the Cu2NiO5Si(11-1) surface (space group No. 12) (top layer Cu, then O, from the bulk band edges) was studied in hybrid DFT (HSE06), where its IP equals 7.48 eV.
Within DFT (r2SCAN), the F6SrZr(111) surface (space group No. 67) (top layer F, then F and ZrF, from the bulk band edges) is found to have an IP of 9.44 eV.
Within DFT (r2SCAN), the Mo3O12Sc2(100) surface (space group No. 60) (top layer O, then O and MoO, from the bulk band edges) is found to have an IP of 8.57 eV.
the AlBi3O6(110) surface (space group No. 36) (top layer O, then Bi, O and Al, from the bulk band edges) was studied in hybrid DFT (HSE06), where its IP equals 6.19 eV.